Calculated properties

With binary-encounter-Bethe (BEB) theory on G0W0 levels//ωB97X-D3(BJ), we obtain for gaseous NbCl5(NHMe2) (name: pentachloro(dimethylamine)niobium) (remark: not checked against measurements) a peak total electron-impact ionization cross section of 30.7 Å² and an electron energy at the peak of the ionization cross section of 70 eV.

With binary-encounter-Bethe (BEB) theory on Hartree-Fock orbitals with an ωB97M-V threshold, we obtain for gaseous W(CO)4(PMe3) (name: tetracarbonyl(trimethylphosphine)tungsten) (remark: not checked against measurements) a peak total electron-impact ionization cross section of 28.2 Å² and an electron energy at the peak of the ionization cross section of 79 eV.